## Y₂IrNi₃ (space group R3̄m, #166), at the lattice parameters of Sc₂IrNi₃
DFT-r2SCAN results
remark: doubtful
directionally averaged bare plasma frequency: 4.120 eV
Drude ħω_p (ab-plane component): 4.159 eV
bare c-axis plasma frequency ωp,c: 4.040 eV

## NbGa3 (space group I4/mmm), +1.6% uniaxial strain along [001], other dimensions held
DFT-PBEsol results
remark: doubtful
directionally averaged bare plasma frequency: 2.317 eV
bare c-axis plasma frequency ωp,c: 2.460 eV

## MoAl₂ (space group Cmcm, #63)
DFT-r2SCAN results
remark: doubtful
directionally averaged bare plasma frequency: 1.937 eV
orientationally averaged ρλ figure of merit: 37.28 10⁻¹⁶ Ω m²

## In₃Sn (space group Pm3̄m, #221)
DFT-r2SCAN results
directionally averaged bare plasma frequency: 10.06 eV
Drude ħω_p (ab-plane component): 10.07 eV
bare c-axis plasma frequency ωp,c: 10.06 eV
orientationally averaged ρλ figure of merit: 7.423 10⁻¹⁶ Ω m²
ab-plane ρ × λ: 7.400 10⁻¹⁶ Ω m²
bulk resistivity × MFP, c direction: 7.467 10⁻¹⁶ Ω m²

## L12 Au3Ni (space group Pm-3m)
DFT-r2SCAN results
directionally averaged bare plasma frequency: 5.925 eV
orientationally averaged ρλ figure of merit: 9.390 10⁻¹⁶ Ω m²

## TaNb₂W₃ (space group Amm2, #38)
DFT-r2SCAN results
remark: doubtful
directionally averaged bare plasma frequency: 6.913 eV

## TaNbAl4 (space group F-43m)
DFT-PBEsol results
directionally averaged bare plasma frequency: 5.053 eV
orientationally averaged ρλ figure of merit: 10.29 10⁻¹⁶ Ω m²
Poisson's ratio (Hill): 0.246
polycrystalline longitudinal sound velocity: 6.366 km/s
transverse elastic wave velocity in the polycrystal: 3.696 km/s
Debye temperature (elastic): 489.4 K

## Ti₂TaCu₃ (space group Pmmm, #47), at the lattice parameters of Ti₂TaAl₃
DFT-PBEsol results
remark: doubtful
directionally averaged bare plasma frequency: 5.308 eV

## HfSe (space group P63/mmc)
DFT-r2SCAN results
directionally averaged bare plasma frequency: 3.579 eV
Drude ħω_p (ab-plane component): 3.510 eV
bare c-axis plasma frequency ωp,c: 3.711 eV
orientationally averaged ρλ figure of merit: 24.99 10⁻¹⁶ Ω m²
ab-plane ρ × λ: 24.04 10⁻¹⁶ Ω m²
bulk resistivity × MFP, c direction: 27.13 10⁻¹⁶ Ω m²

## Zr2AuAg (space group I4/mmm)
DFT-PBEsol results
remark: doubtful
directionally averaged bare plasma frequency: 6.688 eV
Drude ħω_p (ab-plane component): 7.017 eV
orientationally averaged ρλ figure of merit: 6.503 10⁻¹⁶ Ω m²
ab-plane ρ × λ: 5.785 10⁻¹⁶ Ω m²

## BaGe₃Si (space group I4mm, #107)
DFT-PBEsol results
directionally averaged bare plasma frequency: 5.650 eV
Drude ħω_p (ab-plane component): 6.221 eV
bare c-axis plasma frequency ωp,c: 4.286 eV
orientationally averaged ρλ figure of merit: 13.79 10⁻¹⁶ Ω m²
ab-plane ρ × λ: 12.11 10⁻¹⁶ Ω m²
bulk resistivity × MFP, c direction: 19.09 10⁻¹⁶ Ω m²

## La₂Al₃Si (space group Pmm2, #25)
DFT-r2SCAN results
directionally averaged bare plasma frequency: 3.169 eV
orientationally averaged ρλ figure of merit: 24.66 10⁻¹⁶ Ω m²

## TiZrZn₂ (space group Fm3̄m, #225)
DFT-PBEsol results
directionally averaged bare plasma frequency: 1.552 eV
orientationally averaged ρλ figure of merit: 69.51 10⁻¹⁶ Ω m²
Poisson's ratio (Hill): 0.318
polycrystalline longitudinal sound velocity: 5.268 km/s
transverse elastic wave velocity in the polycrystal: 2.719 km/s
Debye temperature (elastic): 356.6 K

## Ti3Si (space group Pm-3m)
DFT-r2SCAN results
directionally averaged bare plasma frequency: 3.469 eV
orientationally averaged ρλ figure of merit: 13.48 10⁻¹⁶ Ω m²

## HfNiSi4 (space group R-3m), on the lattice of TiNiSi4
DFT-r2SCAN results
directionally averaged bare plasma frequency: 3.526 eV
orientationally averaged ρλ figure of merit: 22.69 10⁻¹⁶ Ω m²
ab-plane ρ × λ: 26.10 10⁻¹⁶ Ω m²

## HfNbPd (space group P4/nmm, #129), at the lattice parameters of HfNbAg
DFT-PBEsol results
remark: doubtful
directionally averaged bare plasma frequency: 4.150 eV
Drude ħω_p (ab-plane component): 4.236 eV